r2SCAN run on Ge-doped AlP (F-43m, 3.8×10²⁰ cm⁻³, 1.56% of P sites substituted), periodic dopant array, charge state q = 0, cell fixed to the undoped r2SCAN lattice, local symmetry 3m (remark: not checked against measurements; another form is close in energy, and other methods may prefer it) finished: mean nearest-neighbour distance of germanium = 2.462 Å, shortest Ge nearest-neighbor distance = 2.423 Å, longest Ge nearest-neighbor bond length = 2.578 Å, magnitude of the Ge off-centring from the lattice site = 0.11 Å, total moment μ_tot per dopant = 1 Bohr magnetons, average nearest-neighbor distance of the replaced atom in the undoped crystal = 2.372 Å